Calculated properties

r²SCAN predicts that interstitial oxygen in 4H-silicon carbide (4H phase, charge q = 0) (remark: rough, as an atom is too loosely held to be harmonic; its structure depends on the supercell's size) has a spring constant for stretching between oxygen and the closest carbon atom of 27.4 eV/Å², a spring constant for stretching between oxygen and the closest silicon atom of 32.2 eV/Å², an O–Si stretching force constant for the 2nd nearest Si atom of 1.3 eV/Å², a spring constant for stretching between oxygen and the 3rd closest silicon atom of -2.0 eV/Å², an O–Si stretching force constant for the 4th nearest Si atom of 1.7 eV/Å² and an O–C stretching force constant for the 2nd nearest C atom of 7.4 eV/Å².